{"compound": "Ta2N", "space_group": "P-31m", "system": "C migration by the interstitial mechanism, at rest C takes a site of N and pushes that atom out, at the highest saddle for diffusion within the (001) plane, C next to 4 Ta", "method": "r²SCAN", "Bader charge of C [e]": -1.63, "Bader volume of C [Å³]": 11.1}
{"compound": "4H-SiC", "system": "Sc-vacancy pair (Sc_Si–V_Si), at the h site of Si and the k site of Si, spin moment 3 μB in charge state -2 and 2 μB in charge state -3", "method": "HSE06", "remark": "the same atoms are lower as another defect; the spin is unsure; the pair isn't bound at some charges; from an extrapolated curve; such barriers missed their lab check, and real ones can be far lower", "classical capture barrier from the configuration-coordinate curves (electron capture at charge -2) [eV]": 0.01}